Simulation summary

Task: estimate the DFT-PBEsol result for Cd1 Hg4 S5 (#119).
Answer: G_VRH 16.05 GPa, modulus of elasticity (Hill average) 44.23 GPa, C11 88.44 GPa, C12 38.90 GPa, C13 54.70 GPa and C33 71.02 GPa